DFT results

Ag2In2SSe3 (C2) by HISS -> hole effective mass (harmonic mean over directions) 0.349 m0, arithmetic mean of the Voigt and Reuss shear moduli 16.63 GPa, E_Hill 45.17 GPa, Poisson's ratio (Hill) 0.358, aggregate compressional wave velocity VP 3.700 km/s, polycrystalline transverse sound velocity 1.738 km/s
Cl2HK (C2/c) by DFT (r2SCAN) (remark: doubtful) -> hole effective mass (harmonic mean over directions) 2.093 m0